First-principles data

* RuW4Ta5 (P4/mmm): HSE06 hybrid DFT density of states within about 0.2 eV of the Fermi level 0.434 states/eV per atom
* K2OsBr6 (C2/m): vdW-DF-C09 density of states within about 0.2 eV of the Fermi level 0.634 states/eV per atom, spin polarisation near the Fermi level -98.84 %, largest spin moment on one atom 1.306 μB